Computed values

| Crystal | Case | Functional | Remark | Result |
|---|---|---|---|---|
| dried amorphous SiO2, with strained, exposed Si and 1.4 free OH per nm² | surface Si atom (bonded to 5 O; 2.0 Å below the adsorbate-free surface's top heavy atom) beside reacted CO2 (inserted into a surface Si-O bond), coverage 0.69 per nm² | r²SCAN on r²SCAN+rVV10 geometries | one small patch, and a learned potential made the glass; the surface is metastable, as it has a lower form; other products may be lower | ground-state Bader charge of Si 3.21 e; Bader charge on Si in the core-hole state, including the charge of the hole 3.29 e |
| a 3-atom Co cluster on monolayer 1T-SnS2 | lowest form found, including any reaction with the surface | PBEsol | the same calculation in r2SCAN+rVV10 missed its lab check; an atom lies within the surface; it reacts with the surface, and a lower structure may well be missing; its magnetic state differs between methods | binding energy per atom relative to isolated adatoms (positive = bound) 0.48 eV; energy per atom relative to the bulk metal 0.24 eV; average binding energy per atom of the supported cluster, free-atom reference (positive = bound) 5.58 eV |